{"compound": "initially bare rutile TiO2(110), after replacing 0.9 O per nm² by 2 Br each", "system": "reaction O(surface) + Br2(g) → 2 Br(surface) + 1/2 O2(g), 1.15 nm² cell", "method": "r2SCAN+rVV10", "remark": "not checked against measurements; a rebuilt layer, which a real surface needn't reach; sensitive to the slab's thickness", "avg. reaction energy, zero to current coverage [eV]": 0.09}
{"compound": "O-covered Cu(111) at a coverage of 6.1 O atoms/nm², starting from the clean surface", "system": "reaction H2O(g) → O(surface) + H2(g), 0.66 nm² cell", "method": "RPBE//r2SCAN+rVV10", "remark": "r2SCAN+rVV10 missed its lab check", "avg. reaction energy, zero to current coverage [eV]": 1.28}